Computed values

With r²SCAN, we obtain for Si replacing In near the interface of an amorphous HfO2 layer on amorphous In2O3 (3.1 Å into the amorphous In2O3 from interface 1) (remark: one site in one model; one charge is only metastable; the glass itself may hold the carrier; includes a wider rearrangement of the stack; the same calculation in HSE06 missed its lab check) a transition level above valence band of amorphous In2O3 (+2/+1) of -0.06 eV.